{"compound": "Br6 La1 Na3", "space_group": "R-3, no. 148", "method": "r2SCAN+rVV10", "cell volume per atom [A^3/atom]": 32}
{"compound": "NaPdBr3", "space_group": "R-3", "method": "r2SCAN+rVV10", "heat of formation [eV/atom]": -0.9}
{"compound": "Ba1 La2 Se6 Th1", "space_group": "Pmc21, no. 26", "method": "r2SCAN+rVV10", "net magnetic moment μ [μB/atom]": 0.0}
{"compound": "Co1 F3 He1", "space_group": "I4/mcm, no. 140", "system": "transition: Néel", "method": "PBE+U linear response, mean field", "Néel temperature in the mean-field approximation (linear response) [K]": 699}
{"compound": "Cs4Rb3Fe2F11", "space_group": "I4/mmm", "method": "r2SCAN+U", "largest site-resolved magnetic moment [μ_B]": 3.44, "magnetisation μ_0M [T]": 0.00, "energy of the lowest non-ferromagnetic order relative to the ferromagnetic state [meV per magnetic atom]": -24}
{"compound": "Ge1 Li1 Ru1", "space_group": "P4/nmm, no. 129", "method": "r²SCAN", "remark": "the magnetic order is undecided", "net magnetic moment μ [μB/atom]": 0.3}
{"compound": "Au1 Br1 Cs2 O2", "space_group": "Cmcm, no. 63", "method": "HSE06", "calculated direct gap E_g^dir [eV]": 3.57}
{"compound": "As2 Ca2 Sr1", "space_group": "P-3m1, no. 164", "method": "r²SCAN", "calculated energy band gap [eV]": 1.9}
{"compound": "CsMn4Sb3", "space_group": "P4/mmm", "method": "r2SCAN+rVV10", "density [g/cc]": 5.35, "E_coh [eV/atom]": 3.22}
{"compound": "CuVO2", "space_group": "P63/mmc", "method": "r²SCAN", "cell volume per atom [A^3/atom]": 11}
{"compound": "O2 Ti1", "space_group": "C2/m, no. 12", "method": "r²SCAN", "heat of formation [eV/atom]": -3.3, "expt.": "O2 Ti1 (phase not stated): formation enthalpy = -912 kJ/mol (298 K)"}
{"compound": "TiV2Si", "space_group": "P42/mmc", "method": "GGA-PBE", "cell volume per atom [A^3/atom]": 14}